## film of Ar(100) (Fm-3m) on Sr2Ge(001) (Pnma)
r2SCAN+rVV10 with HSE06 band edges results
valence band step from Sr2Ge to Ar: -8.69 eV
conduction band step from Sr2Ge to Ar: 0.939 eV

## film of Ga2AsP(100) (P-4m2) [zincblende (110)] on CuGaS2(101) (I-42d)
r2SCAN+rVV10 with HSE06 band edges results
valence band step from CuGaS2 to Ga2AsP: 0.420 eV
conduction band step from CuGaS2 to Ga2AsP: -0.00346 eV

## Ca3Lu4O9(11-26) (R32)
DFT-r2SCAN results
remark: perhaps lowered by a distortion
γ_surf: 1.27 J m⁻²

## film of InGa3N4(010) (Cm) [wurtzite (11-20)] on GaP(100) (F-43m)
r2SCAN+rVV10 with HSE06 band edges results
valence band step from GaP to InGa3N4: -0.704 eV
conduction band step from GaP to InGa3N4: -0.729 eV

## Fd-3m Fe3O4(111) on P63/mmc Cd(0001)
r2SCAN+rVV10 results
work of separation W_sep: 1.11 J m⁻²
shortest nearest-neighbor distance across the interface: 2.31 Å
Φ(Fe3O4) − Φ(Cd): 1.35 eV

## Tl(10-10) (P63/mmc) covered by Ni3Si(100) (Pm-3m)
r2SCAN+rVV10 results
work of separation W_sep: 2.53 J m⁻²
shortest nearest-neighbor distance across the interface: 2.50 Å
Φ(Ni3Si) − Φ(Tl): 1.51 eV

## Ti(0001) (P63/mmc)/Si3N4(10-10) (P63/m) contact
r2SCAN+rVV10 with HSE06 band edges results
remark: this method failed a lab check: a barrier's change between two metals on one substrate
n-type Schottky barrier height: 2.79 eV
p-type Schottky barrier height: 3.00 eV

## CaTe(100) (Fm-3m) covered by Sb(0001) (R-3m)
r2SCAN+rVV10 results
remark: this method failed a lab check: work of separation
work of separation W_sep: 0.323 J m⁻²